{"formula": "amorphous SiO2 surface with 4.1 OH groups per nm²", "case": "band of the Si-O stretch of OH bonded to Si (mixed with the Si-O stretch of O bonded to Ru and Si; the higher in wavenumber of 2 such; one mode per cell) at the reacting site after the step O-H* + O-Ru(EtCp)* → (O)2Ru* + EtCpH (earlier: Ru(EtCp)(dmpd) binds at O-H and loses dmpd as Hdmpd; dmpd = 2,4-dimethylpentadienyl), cell area 1.5 nm²", "xc": "rev-vdW-DF2", "remark": "such values missed their lab check in r2SCAN+rVV10; one small patch, and a learned potential made the glass; the product may have lower forms", "harmonic wavenumber [cm-1]": 957}
{"formula": "ferroelectric orthorhombic HfO2", "case": "Ta_{Hf}-H_{i} associate, charge 0, C1 symmetry, local vibrational mode: the highest of 3, mainly a stretch of Ta-H", "xc": "RPBE at r2SCAN's lattice", "harmonic wavenumber [cm-1]": 1789}